YNi₃CuAl (P2/m) by r2SCAN -> second-order elastic constant C46 10.0 GPa
C₆H₆O₂S (P2₁/c) by r2SCAN+rVV10 -> second-order elastic constant C11 20.1 GPa, second-order elastic constant C12 13.9 GPa, second-order elastic constant C13 8.6 GPa, second-order elastic constant C22 18.2 GPa, second-order elastic constant C23 7.1 GPa, second-order elastic constant C33 29.9 GPa
dwornikite (NiSO₄·H₂O) by r2SCAN+U -> second-order elastic constant C46 6.9 GPa
Sr₆Nb₇O₂₁ (R3̄) by r2SCAN -> second-order elastic constant C15 -27.4 GPa
MgZnPtO₄ (Imma) by r2SCAN -> second-order elastic constant C44 77.2 GPa, second-order elastic constant C55 62.4 GPa, second-order elastic constant C66 52.4 GPa
Sr3La2N4 (C2/m) by r2SCAN -> second-order elastic constant C44 32.5 GPa, second-order elastic constant C55 26.1 GPa, second-order elastic constant C66 26.6 GPa, second-order elastic constant C15 5.2 GPa, second-order elastic constant C25 15.0 GPa, second-order elastic constant C35 22.4 GPa
Ba₄AsO (Cm) by r2SCAN+rVV10 -> second-order elastic constant C46 -2.7 GPa
Ti₄Co₃Ir (R3̄m) by r2SCAN -> second-order elastic constant C11 306 GPa, second-order elastic constant C12 122 GPa, second-order elastic constant C13 118 GPa, second-order elastic constant C33 302 GPa, second-order elastic constant C44 88.2 GPa, second-order elastic constant C14 -4.1 GPa
alpha-BiTaO₄ by r2SCAN -> second-order elastic constant C11 207 GPa, second-order elastic constant C12 45.5 GPa, second-order elastic constant C13 77.8 GPa, second-order elastic constant C22 191 GPa, second-order elastic constant C23 67.6 GPa, second-order elastic constant C33 164 GPa
YRuRhB₂ (I4̄m2) by r2SCAN -> second-order elastic constant C11 327 GPa, second-order elastic constant C12 107 GPa, second-order elastic constant C13 46.5 GPa, second-order elastic constant C33 176 GPa, second-order elastic constant C44 47.0 GPa, second-order elastic constant C66 165 GPa
BiRuO4 (Pc) by r2SCAN -> second-order elastic constant C11 171 GPa, second-order elastic constant C12 108 GPa, second-order elastic constant C13 86.3 GPa, second-order elastic constant C22 214 GPa, second-order elastic constant C23 125 GPa, second-order elastic constant C33 287 GPa
Mg₆Ge₂Si (Immm) by r2SCAN -> second-order elastic constant C11 123 GPa, second-order elastic constant C12 22.1 GPa, second-order elastic constant C13 24.8 GPa, second-order elastic constant C22 126 GPa, second-order elastic constant C23 22.1 GPa, second-order elastic constant C33 123 GPa